DFT results

[DFT-LDA] ordered Sn0.5Ge0.5 (No. 166), (11-20) surface plane, 4.3 Å slab, dangling bonds saturated with H (remark: doubtful: it includes the strain energy of another functional's geometry): surface energy γ relative to the bulk crystal and gas-phase H2 = 0.273 J m-2
[GGA-PBEsol] Au2In3Sn (No. 160), Sn-site As, substituted fraction x = 1/4: ΔE_sub = 0.67 eV
[r²SCAN] In3GaAlP5 (No. 44), P-site Se (site 5 of 5), 10% Se doping: cell parameter a = 4.052 angstrom, length of lattice vector b = 4.082 angstrom, unit cell dimension c = 28.93 angstrom, doped-site bond distance d_avg, averaged over the 4 nearest neighbours = 2.647 angstrom, atomic volume change ΔΩ/Ω_0 = 2.060 %
[r²SCAN] MgZn4Se3Te2 (No. 8), neutral Se-site vacancy (next to 2 Mg and 2 Zn), simulation box of 30 atoms: average outward breathing displacement of the defect's nearest neighbours = -0.320 angstrom, largest displacement of a host atom = 0.932 angstrom
[PBE0] CdSc2O4 (Fd-3m): calculated widest band gap in the vicinity of the Fermi level = 5.058 eV, calculated E_LUMO − E_HOMO = 5.058 eV
[GLLB-SC] SnPtS3Se (No. 6): calculated E_g = 0.84 eV
[GGA-PBE] MoAl5 (No. 182) (remark: doubtful: it includes the strain energy of another functional's geometry): ΔH_f = -0.24 eV atom⁻¹
[MACE-MPA-0 (machine-learned potential)] CoNi2Al3 (No. 164), (10-10) surface plane, 17.5 Å thick film: surface energy σ = 1.96 J m-2
[rVV10] GeSiC (No. 44): D(E) averaged from about 0.2 eV below to about 0.2 eV above E_F = 0.084 states/eV per atom
[GGA-PBEsol] NaSn2 (No. 69), (100) surface plane, 9.3 Å thick film (remark: doubtful): D(E) averaged from about 0.2 eV below to about 0.2 eV above E_F = 0.470 states/eV per atom
[SCAN] α-zirconium (No. 194): D(E) averaged from about 0.2 eV below to about 0.2 eV above E_F = 0.876 states/eV per atom, ⟨v_F⟩ = 3.757 10⁵ m/s
[PBE+D3(BJ)] H4NBr (No. 215) (remark: doubtful: it includes the strain energy of another functional's geometry): ΔH_f = -0.64 eV atom⁻¹ [expt.: H4NBr (solid, Pm-3m): formation enthalpy -64.57 kcal/mol (298 K)]
[GGA-PBEsol] ordered Sn0.5Ge0.5O2 (No. 65), (010) surface plane, 13.3 Å thick film: calculated E_g = 0.80 eV
[GGA-PBE] Li2TaNbO6 (No. 146), Li-site Hg (site 2 of 2), substituted fraction x = 1/8: cell parameter a = 5.285 angstrom, unit cell dimension c = 13.98 angstrom, doped-site bond distance d_avg, averaged over the 6 nearest neighbours = 2.515 angstrom, atomic volume change ΔΩ/Ω_0 = 3.858 %
[GGA-PBEsol] YPdGe (No. 216), (110) surface plane, 11.4 Å thick film: workfunction = 3.51 eV
[GGA-PBEsol] Ta3Nb2WC6 (P-62m): D(E) averaged from about 0.4 eV below to about 0.4 eV above E_F = 0.692 states/eV per atom, E_mix (ref. TaNbC2 and TaWC2, both P-6m2) = 13.09 meV per atom